Crystal	Case	Method	Result
Ge(100)-(2×1), with one Br on each dimer atom	etch step (*Ge)2(*GeBr)GeBr + NH3(g) → (*Ge)2(*GeBr)Ge(NH2) + HBr(g) (NH3 replacing Br), 1.28 nm² cell	r²SCAN+rVV10	shift in the out-of-plane dipole per cell relative to the pre-step surface (positive toward vacuum, after reaction and loss of any volatile product) 0.14 e Å
Si(111) surface with each topmost Si atom bonded to one Cl atom	etch step (*Si)3SiCl + H2O(g) → (*Si)3Si(OH) + HCl(g) (H2O replacing Cl), 1.15 nm² cell	r²SCAN+rVV10	shift in the out-of-plane dipole per cell relative to the pre-step surface (positive toward vacuum, after reaction and loss of any volatile product) 0.06 e Å
(0001)-oriented β-Si3N4 capped with F and NH at respective areal densities of 6.0 and 6.0 per nm²	etch step (*N)2SiF2 + HF(g) + NH3(g) → (*N)SiF3 + *NH + NH3(g) (HF breaking the Si-N back bond, with NH3 as the proton's relay; once the site has reacted with 1 HF; the site also has a dative bond to *NH2), 1.50 nm² cell	r²SCAN+rVV10	change Δp in the outward component of the cell's electric dipole moment from the starting surface to the activated complex -0.35 e Å
bare (10-10) face of AlN	reaction B(C2H5)3(g) → B(C2H5)2* + C2H5* (dissociative adsorption; B(C2H5)2 goes to the N atom and C2H5 to the Al atom) at two bonded surface atoms (bare Al and bare N), 1.23 nm² cell	r²SCAN+rVV10	change in outward electric dipole moment per cell on forming the activated complex from the unreacted surface 0.30 e Å; Δμ⊥ of the cell (outward), products adsorbed relative to the surface before the step 0.29 e Å